DFT results

r2SCAN + T-matrix and Boltzmann transport run on rhombohedral ZnInGaO4 in R3m, Y_Ga center, ordered supercell, charge state 0, 1E+20 defects/cc, isotropic average (remark: this method missed its lab check; the real, disordered material conducts heat much less well; probably a little high, from the phonon mesh) finished: reduction of the lattice thermal conductivity at 300 K = 9.9 %, added thermal resistivity at 300 K = 4.5 m K/kW
DD-PBE0 on HSE06 geometries run on alpha-quartz SiO2, Cu_Si center, charge -1, spin 1, about C2 symmetry, nucleus: Si with 4 O at 1.59 to 1.63 Å, 3.11 Å from the atom with the most spin, mean of 2 alike finished: net spin on the atom (in its Voronoi cell) = 0.007 electrons